TaVN2 (P-6) by PET-OMat-S (machine-learned potential) → C44 175.4 GPa
B2 HfCo (110), 13.2 Å thin film by GGA-PBE (remark: not the ground state) → net magnetization 0.2 μB per atom
CrAsBr (R3m) by PW91 → maximum local spin moment 2.537 Bohr magnetons
wurtzite aluminum arsenide (10-10), 10.5 Å thin film by PBE+D3(BJ)+SOC → computed VBM–CBM gap 1.5 eV [measured: bulk AlAs (zincblende, F-43m): band gap 2.15 eV (300 K, indirect)]